First-principles data

La2Pd3Zn4Al [#115] was studied in r²SCAN, where its interband ε2 (3 eV) equals 8.5 and its interband ε2 (5 eV) equals 5.6.

Within r²SCAN, La6CuAg5 [#65] is found to have an interband ε2 (3 eV) of 7.0 and an interband ε2 (5 eV) of 4.8.

ScTaNb4 [P-1] was studied in r²SCAN, where its interband ε2 (0.5 eV) equals 119, its interband ε2 (0.75 eV) equals 74, its interband ε2 (1 eV) equals 54, its interband ε2 (1.25 eV) equals 40, its interband ε2 (1.5 eV) equals 33 and its interband ε2 (2 eV) equals 18.

ZrIrPdZn [#119] was studied in r²SCAN, where its interband ε2 (3 eV) equals 14 and its interband ε2 (5 eV) equals 11.